Computed values

Crystal  Symmetry  Case  Theory  Surface energy [J/m2]
defect stannite ZnIn2Se4  I-42m  (101) surface, 5.1 Å film  r2SCAN  0.38